First-principles data

| formula | space group | case | functional | electron affinity [eV] |
|---|---|---|---|---|
| Hf3N4 | C2/m | (001) slab, 5.4 Å slab | HSEsol | 2.82 |
| Br2ClCs3 | P-3m1 | (10-10) slab, 4.3 Å slab | GGA-PBEsol | 1.52 |